First-principles data

Compound; Space group; Theory; Lattice parameter a [Å]; b lattice parameter [Å]; Unit-cell edge length c [Å]
Sc2AlN3; Cmc21; DFT (PBEsol); 10.65; 6.136; 4.453